Computed values

Task: estimate the r2SCAN + SOC result for NbFeRuIr (space group Pmmm).
Answer: orbital magnetic moment of iron with spins along the a axis 0.046 μB

Q: What does r2SCAN + SOC give for TaNbMnB$_{4}$ (space group Imm2)?
A: The orbital magnetic moment of tantalum with spins along the a axis is 0.013 μB, the Ta orbital magnetic moment (spin quantization axis along c) is 0.006 μB and the Mn orbital magnetic moment (spin quantization axis along c) is 0.038 μB.